DFT results

[HSE06] CoCuAl3 (R3m), (11-20) surface, 5.5 Å film: calculated bandgap energy = 0.00 eV
[PBEsol] Ge5S6Sn, freestanding sheet: average nearest-neighbour interatomic distance = 2.397 Å, thickness between the outermost atoms = 2.759 Å, lattice parameter along the a axis = 5.551 Å, length of lattice vector b = 8.582 Å, mean Ge–neighbor distance (3 nearest neighbors) = 2.459 Å, mean Sn–neighbor distance (3 nearest neighbors) = 2.656 Å
[r2SCAN] Cu2MgSc(10-10) (P6_3/mmc), 7.6 Å film: surface energy = 1.67 J/m²
[PBEsol] FeRu8Sc6Sn3 (Cm), close pair: mean density of states in a window of roughly ±0.4 eV centred on EF = 0.772 states/eV per atom, spin polarisation near the Fermi level = -16.58 %, net spin magnetisation per cell = 3.426 Bohr magnetons, maximum site-projected spin moment = 1.876 Bohr magnetons
[HSE06] ordered InP0.5As0.5 (P3m1), neutral As vacancy (V_{As}) (site 3 of 4), 48-atom cell: calculated energy of the lowest unoccupied state relative to the highest occupied state = 0.000 eV, maximum site-projected spin moment = 0.075 Bohr magnetons
[PET-OMat-S (machine-learned potential)] Al5Cu2Ru3 (P2/m): atomic volume = 13.4 A^3/atom
[OFR2] Al4Cu2Ni (I4/mmm), neutral Cu vacancy (V_{Cu}), 28-atom cell: mean density of states in a window of roughly ±0.4 eV centred on EF = 0.267 states/eV per atom
[r2SCAN] BiF6Rh (R-3), Bi-site Sb (Sb_{Bi}), 1 in 4 (remark: doubtful): substitution energy E_sub = 0.85 eV